First-principles data

Q: What does PET-OMat-S (machine-learned potential) give for Mn substituting for Al in beta1-Cu3Al (Fm-3m) (1 in 8)?
A: The substitution energy is 1.17 eV.

Q: What does hybrid DFT (HSE06) give for a Ta-on-Sc substitution in AlGaSc (No. 187) (1 out of 12) (remark: doubtful)?
A: The substitution energy is 1.73 eV.

Task: estimate the DFT (r2SCAN) result for an As-on-Fe substitution in L10 FeNi (No. 123) (1 out of 16).
Answer: substitution energy 0.07 eV

Q: What does DFT-PBEsol give for a Cu-on-Ga substitution in SnGaCo (No. 216) (1 out of 8)?
A: The substitution energy is 0.80 eV.

Q: What does r2SCAN+rVV10 give for a Co-on-Cu substitution in CuPt3Ca2 (No. 166) (1 out of 4)?
A: The substitution energy is 0.36 eV.

Task: estimate the PET-MAD-S 1.6 (machine-learned potential) result for an In-on-Al substitution in Al2GaY (No. 123) (1 out of 16).
Answer: substitution energy 0.01 eV

Q: What does r2SCAN+D3(BJ)-ATM+SOC give for a Ge-on-P substitution in Au3Na2KP2 (No. 166) (1 out of 16)?
A: The substitution energy is 1.24 eV.

Q: What does DFT-PBEsol give for a Ru-on-Rh substitution in In2Rh (No. 123) (1 out of 8)?
A: The substitution energy is 0.70 eV.